First-principles data

- Pb3Ga2Cl8 in C2/m: r2SCAN+rVV10 average net Bader charge per Pb atom 1.32 e, average net Bader charge per Ga atom 0.76 e, average net Bader charge per Cl atom -0.68 e
- CsScGeTe3 in P21/m: r2SCAN+rVV10 average net Bader charge per Cs atom 0.77 e, average net Bader charge per Sc atom 1.70 e, average net Bader charge per Ge atom 0.33 e, average net Bader charge per Te atom -0.93 e
- Co2La2Si in C2/c: r2SCAN average net Bader charge per La atom 1.14 e, average net Bader charge per Co atom -0.86 e, average net Bader charge per Si atom -0.56 e
- C14H15N3O5S2 in P1: r2SCAN+rVV10 average net Bader charge per C atom 0.06 e, average net Bader charge per H atom 0.20 e, average net Bader charge per O atom -1.04 e, average net Bader charge per N atom -0.76 e, average net Bader charge per S atom 1.82 e
- Nd5Ni6In11 in Cmmm: r2SCAN average net Bader charge per Nd atom 1.42 e, average net Bader charge per Ni atom -0.71 e, average net Bader charge per In atom -0.26 e
- La4IrPSe2 in P2/m: r2SCAN+rVV10 average net Bader charge per La atom 1.61 e, average net Bader charge per Ir atom -1.90 e, average net Bader charge per P atom -1.79 e, average net Bader charge per Se atom -1.37 e
- Mo2CrS4 in C2/c: r2SCAN average net Bader charge per Cr atom 1.25 e, average net Bader charge per Mo atom 1.21 e, average net Bader charge per S atom -0.92 e
- Ta2RaRb2O7 in I4/mmm: r2SCAN average net Bader charge per Rb atom 0.85 e, average net Bader charge per Ra atom 1.61 e, average net Bader charge per Ta atom 2.96 e, average net Bader charge per O atom -1.32 e
- Bi3YBa4O12 in Im-3m: r2SCAN average net Bader charge per Ba atom 1.61 e, average net Bader charge per Y atom 2.20 e, average net Bader charge per Bi atom 2.35 e, average net Bader charge per O atom -1.31 e
- CoKBr4 in Fddd: r2SCAN+U+rVV10 average net Bader charge per K atom 0.86 e, average net Bader charge per Co atom 1.19 e, average net Bader charge per Br atom -0.51 e
- Mn2TeSe3 in P-3m1: r2SCAN+rVV10 average net Bader charge per Mn atom 1.07 e, average net Bader charge per Te atom -0.26 e, average net Bader charge per Se atom -0.63 e
- SrPuO3 in Pnma: r2SCAN+U average net Bader charge per Sr atom 1.61 e, average net Bader charge per Pu atom 2.40 e, average net Bader charge per O atom -1.34 e
- AlRu5Ti4 in P4/mmm: r2SCAN average net Bader charge per Ti atom 1.45 e, average net Bader charge per Ru atom -1.54 e, average net Bader charge per Al atom 1.89 e
- BiCs3F6 in P21/c: r2SCAN average net Bader charge per Cs atom 0.92 e, average net Bader charge per Bi atom 2.21 e, average net Bader charge per F atom -0.83 e
- Mg5RhCu4 in P4/mmm: r2SCAN average net Bader charge per Mg atom 1.56 e, average net Bader charge per Rh atom -1.90 e, average net Bader charge per Cu atom -1.47 e
- CuPt3Fe2 in P4/mmm: r2SCAN average net Bader charge per Fe atom 0.81 e, average net Bader charge per Pt atom -0.66 e, average net Bader charge per Cu atom 0.36 e